Computed values

With r²SCAN+rVV10, we obtain for LuOCl in R-3m a static εr of 7.4.
With r²SCAN, we obtain for monoclinic K₂NaVO₄ in #11 a static εr of 8.6.
With r²SCAN+D4, we obtain for TeO2 in P212121 a static εr of 15.4. In experiments on TeO2 (P41212), the static permittivity is 23.4 (single crystal, 298 K).
With r²SCAN, we obtain for LuGeF7 in P21/c a static εr of 6.7.
With r²SCAN+D4, we obtain for Li4SeBr2 in R3m a static εr of 7.0.
With r²SCAN, we obtain for orthorhombic Ba₃Ga₂N₄ in #52 a static εr of 27.9.
With r²SCAN+rVV10, we obtain for orthorhombic BeBrCl in #65 a static εr of 4.0.
Calculations on orthorhombic ScCl₂F in #71 with r²SCAN yield a static εr of 7.5.
Calculations on CaPbHgF6 in P3m1 with r²SCAN yield a static εr of 13.5.
With r²SCAN+rVV10, we obtain for Hg3(SeO4)(TeO3)2 in P21 a static εr of 16.6.
Calculations on PbSb2O6-type CaSb2O6 in P-31m with HSE06 yield a static εr of 8.9.
Calculations on monoclinic Pb₂GeS₄ in #4 with r²SCAN+rVV10 yield a static εr of 33.2.
Calculations on orthorhombic TlHClF in #46 with r²SCAN yield a static εr of 13.6.
With r²SCAN+rVV10, we obtain for cinnabar (HgS) in P3121 a static εr of 16.9. Experimentally, it has a static permittivity of 20 (cinnabar, at 1 MHz).
Calculations on KAsH2 in Imm2 with r²SCAN yield a static εr of 5.9.
Calculations on tetragonal MgBeS₂ in #122 with r²SCAN yield a static εr of 7.2.